Calculated properties

At the PBEsol+U level, Ca₄FeO₅ (space group C2/m, No. 12) shows an electronic permittivity of 4.15, a lowest optical vibration of -211 cm⁻¹ and a highest vibration at Γ, with the longitudinal shift of 564 cm⁻¹.

According to DFT-HSE06, MgSi₂C₂ (space group R3̄m, No. 166) has an energy of formation of -0.11 eV/atom.

At the r2SCAN+rVV10 level, Cs8In27Sb19 (space group R3) shows a volume of 34.8 Å³/atom.

At the DFT-r2SCAN level, Ta₂MoCN₂ (space group P3m1, No. 156) shows a density of 12.91 g/cm³, an energy above competing phases of 68 meV/atom, a cohesive energy of 7.35 eV/atom and a states at Fermi level of 0.12 per eV per atom.

At the DFT-r2SCAN level, the (0001) surface of TiMo2C2 (space group P-3m1) shows a surface energy of 2.81 J/m2.

According to DFT-r2SCAN, Ti₂Nb₃Co₄CuSi₅ (space group I4̄m2, No. 119) has a bulk modulus of 186 GPa.

According to DFT-HSE06, AlGePN₄ (space group I2₁2₁2₁, No. 24) (temperature: 300) has a lattice thermal conductivity along c at 300 K by the Boltzmann equation in HSE06 of 76.25 W/(m K).

At the DFT-r2SCAN level, the (110) facet of cubic double perovskite Sr₂AlSbO₆ shows a surface energy of 1.59 J/m2.

According to r2SCAN, of the electrons alone, at long wavelengths, SmTaO4 (space group Cmc21) has a birefringence of 0.067 and a refractive index of 2.142.

According to DFT-r2SCAN, B₅As₄P (space group I4̄, No. 82) has a shear modulus of 144 GPa and a Young's modulus of 325 GPa.

According to DFT-r2SCAN, Na5C4S2 (space group P-3m1) has a volume of 18.9 Å³/atom.

At the r2SCAN+rVV10 level, KNbS₂ (space group P6̄m2, No. 187) shows a hole mass in the heaviest direction of 0.72 mₑ, a holes' distance to the next band at their edge of 2.77 eV, a holes' least distance to the next band, among the states near their edge of 2.67 eV and a distance from the holes' edge to the other spin's of 0.00 eV.